Simulation summary

- MgO in Fm-3m, N on O's site next to Na on Mg's site, charge +3, spin 1/2, about C1 symmetry, nucleus: Mg with 5 O at 1.87 to 2.47 Å and 1 N at 1.96 Å, 1.96 Å from the atom with the most spin: DD-PBE0 on HSE06 geometries C_Q(²⁵Mg) 14.0 MHz, spin density integrated over the atom's Voronoi cell 0.022 electrons